DFT results

Nb10Ge7 (space group P-31m, No. 162) | r2SCAN | resistivity temperature coefficient α at 300 K 0.36 % per K | resistivity ρ at T = 77 K 13 uOhm cm | resistivity of a 8 nm nanowire along the most favorable of the three axes at 300 K 100 uOhm cm | 300 K current-weighted mean free path of conduction electrons 2.9 nm | Drude relaxation time at 300 K 7.6 fs | κel at 300 K from the Wiedemann–Franz relation 8.6 W m-1 K-1
Ba3Cr2S6 (space group R-3c, No. 167), at 300 K | r2SCAN | cubic force at classical thermal amplitudes (% of harmonic) 18 | percentage contribution of four-phonon processes to the scattering of heat-carrying phonons 4 | percentage contribution of tunneling to thermal conductivity 11
C6H6Li2O6 (space group C2/m, No. 12) | r2SCAN+rVV10 | calculated E_gap 1.7 eV
ZnIn3AsSe4 (space group P1) | r2SCAN+rVV10 (remark: without LO-TO splitting) | maximum zone-center phonon frequency (no LO-TO splitting) 234 cm^-1